Hf3TiN4 (space group C2/m) | HSEsol | density of states within about 0.4 eV of the Fermi level: 0.296 states/eV per atom
MnPd6In intermetallic (space group P4/mmm, tetragonal), neutral V_Mn, supercell size: 32 atoms | PBEsol | density of states within about 0.4 eV of the Fermi level: 0.913 states/eV per atom | spin polarisation near the Fermi level: 2.90 % | net spin moment of the cell: 12.84 μB | largest spin moment on one atom: 3.839 μB